| crystal | space group | system | theory | remark | result |
|---|---|---|---|---|---|
| CrBaSb2 | #139 | under 3 GPa | GGA-PBEsol | - | volume strain εV -5.737 % |
| Cd2TeS | #115 | - | GGA-PBEsol | without LO-TO splitting | maximum zone-center phonon frequency (no LO-TO splitting) 237 cm^-1 |
| B6N5P | #155 | - | GFN1-xTB (tight binding) | - | electron effective mass 1.45 m_0 |
| CaPbSn2O6 | P4/mmm | - | r²SCAN | doubtful | reciprocal of the direction-averaged inverse hole effective mass 1.701 m_0 |
| monoclinic Ni4B3 | - | (100) in-plane biaxial strain of +3% | GGA-PBE | - | distance from B to its farthest first-shell neighbor 2.146 Å; perpendicular strain ε⊥ along the (100) normal -2.075 % |
| Zn3Pt2 | #194 | - | GGA-PBEsol | - | ρ 11.62 g cm⁻³; mean nearest-neighbour (NN) spacing 2.535 Å; unit-cell edge length a 3.931 Å; length of lattice vector c 12.52 Å; mean first-shell distance at the Zn site 2.768 Å |
| Zn4MgCaAs4 | #10 | shear strain of +1.5% between the [100] and [010] directions | PET-MAD-S 1.6+D3(BJ) (machine-learned potential) | without LO-TO splitting | maximum zone-center phonon frequency (no LO-TO splitting) 235 cm^-1 |
| PtSn2TiSe8 | #12 | - | r²SCAN | doubtful: the gap is so narrow that the bands may be inverted | reciprocal of the direction-averaged inverse hole effective mass 0.534 m_0 |